Calculated properties

## S on Si's site near the interface of pseudomorphic Si0.75Ge0.25 on Si(001), 2.1 Å into the Si from interface 1, at a site bonded to 4 Si, Fermi level at the VBM of Si0.75Ge0.25, against orthorhombic S8 and Si
HSE06 results
remark: one site in one model; not checked against measurements
E$_f$ (q = +2): 0.81 eV
E$_f$ (q = +1): 1.02 eV
E$_f$ (q = 0): 1.71 eV

## O at an interstitial site in amorphous In-Ga-Zn oxide (In:Ga:Zn = 2:1:3 at. ratio), at a site where it rests at charge 0 as a peroxide ion, with O bonded to Zn at 1.95 Å, Zn at 2.13 Å, In at 2.24 Å, and O bonded to Zn at 2.02 Å, Ga at 2.16 Å, Zn at 2.47 Å, Fermi level at the conduction band minimum, against ½O2
HSE06 results
remark: a learned potential made the glass; not checked against measurements, and a related check on crystals missed; one site in one model
E$_f$ (q = -2): -0.82 eV

## CHCCHCHCHCCH/Rh(100)
rev-vdW-DF2 results
remark: this method missed its lab check
ΔE$_f$ [CH$_4$(g)/H$_2$(g) reference]: 5.18 eV

## atomic Al adsorbed on Al-terminated Al3Ti(110) precovered with 17.1 Al per nm², slab area 1.4 × 10⁻¹⁴ cm² per cell
RPBE//rev-vdW-DF2 results
remark: the same calculation in rev-vdW-DF2 missed its lab check on clean surfaces; the surface itself rearranges; the layer rearranges into a higher form than its reference, and a lower one may exist
formation energy with solid elemental Al as reference: 0.62 eV
ΔΔE_ads vs. clean surface (positive = weaker binding): 0.59 eV

## CHOH adsorbed on Mo(110) precovered with 10.7 CO per nm², 1.12 nm² cell
RPBE//rev-vdW-DF2 results
remark: the same calculation in rev-vdW-DF2 missed its lab check on clean surfaces
energy of formation from CH$_4$(g), H$_2$O(g) and H$_2$(g): 3.13 eV

## O vacancy near the interface of amorphous Al$_2$O$_3$ on monolayer MoS$_2$, interface 1, 4.4 Å into a-Al$_2$O$_3$, site CN = 3 (Al), ε$_F$ at VBM of ML-MoS$_2$, μ set by the O$_2$ molecule
HSE06+D3(BJ) results
remark: one site in one model; not converged with the cell's size; not checked against measurements
E$_f$ (q = +1): 4.38 eV
E$_f$ (q = 0): 6.79 eV

## Ge on Si's site near the interface of SiO2 on Si0.75Ge0.25(001) strained to Si, 3.3 Å into the amorphous SiO2 from interface 2, at a site bonded to 4 O, Fermi level at the VBM of Si0.75Ge0.25, against Ge and Si
HISS results
remark: one site in one model; not checked against measurements
E$_f$ (q = 0): 3.81 eV

## SiH$_3$SiH$_2$ adsorbed on Ir(211) already carrying 3.7 Si adatoms per square nanometre, slab area 1.09 × 10⁻¹⁴ cm² per cell
r²SCAN+rVV10//rev-vdW-DF2 results
remark: the same calculation in rev-vdW-DF2 missed its lab check on clean surfaces; a pose with a barely broken bond is lower; an adsorbed state may be short-lived
ΔE$_f$ [SiH$_4$(g)/H$_2$(g) reference]: -0.91 eV

## interstitial O in amorphous In-Ga-Zn oxide (In:Ga:Zn = 1:2:1), at a site where it rests at charge 0 as a peroxide ion, with O bonded to Ga at 1.93 Å, Zn at 1.99 Å, and O bonded to Ga at 1.84 Å, Fermi level at the conduction band minimum, against ½O2
r²SCAN results
remark: a learned potential made the glass; not checked against measurements, and a related check on crystals missed; a single hole may be bound too weakly; one site in one model
E$_f$ (q = -1): -0.17 eV

## NiCp adsorbed on Si-terminated NiSi2(111) precovered with 15.6 Si per nm², 1.15 nm² cell
optB88-vdW//rev-vdW-DF2 results
remark: the same calculation in rev-vdW-DF2 missed its lab check on clean surfaces
reaction energy of formation from solid nickel, gaseous CH$_4$ and gaseous H$_2$: 5.06 eV
ΔΔE_ads vs. clean surface (positive = weaker binding): 0.43 eV

## Ga vacancy near the interface between Al$_2$O$_3$ and Ga-terminated GaAs(001), 6.1 Å into the GaAs from interface 1, the upper cation-terminated (001) face of GaAs against Al2O3, at a site bonded to 4 As, Fermi level at the VBM of GaAs, against α-Ga
HSE06 results
remark: one site in one model; the defect moves or rebonds away from this site; a hybrid's energy for a metal is a doubtful reference; not checked against measurements
E$_f$ (q = 0): 4.00 eV

## atomic H adsorbed on Ru/Si-terminated CsCl-type RuSi(110) precovered with 10.3 H per nm², slab area 0.97 × 10⁻¹⁴ cm² per cell
rev-vdW-DF2 results
remark: this method missed its lab check on clean surfaces; an adsorbed state may be short-lived
reaction energy of formation from gaseous H$_2$: -0.07 eV
ΔΔE_ads vs. clean surface (positive = weaker binding): 0.15 eV

## CCHCHCHCHC adsorbed on RuAl(110) exposing both Al and Ru atoms
optB88-vdW//rev-vdW-DF2 results
remark: the same calculation in rev-vdW-DF2 missed its lab check
ΔE$_f$ [CH$_4$(g)/H$_2$(g) reference]: 6.04 eV

## interstitial F in non-crystalline Ga-Zn oxide of metal ratio Ga:Zn = 5:1, site where it relaxes to a fluoride ion in charge state -1, F coordinated to two Ga atoms at 1.94 and 1.95 Å, E$_F$ at the CBM, relative to ½F$_2$
DD-PBE0 results
remark: a learned potential made the glass; not checked against measurements; one site in one model
E$_f$ (q = -1): -4.10 eV

## Me-amd adsorbed on Al/Cu-terminated η2-CuAl(001) (axes b < c < a), Me-amd: N,N'-dimethylacetamidinate
optB88-vdW//rev-vdW-DF2 results
remark: the same calculation in rev-vdW-DF2 missed its lab check
energy of formation from CH$_4$(g), NH$_3$(g) and H$_2$(g): 1.89 eV

## V_C near the interface of SiO$_2$ on the polar faces of 4H-SiC, model 3, 3.2 Å into the 4H-SiC from interface 2, the C face, (000-1), of 4H-SiC against SiO2, at a site bonded to 4 Si, Fermi level at the VBM of 4H-SiC, against graphite
HISS results
remark: one site in one model; not checked against measurements
E$_f$ (q = +2): 1.63 eV